Calculated properties

1T-vanadium(IV) selenide (under +3% shear between [1-100] and [11-20]) was studied in HISS (remark: doubtful: the cells may be in different spin or electronic states, so their differences needn't come from the stated change), where its net magnetic moment μ equals 0.36 Bohr magnetons per atom.

Within r2SCAN+SOC, Ni3In intermetallic in Pm-3m is found to have a net magnetic moment μ of 0.23 Bohr magnetons per atom.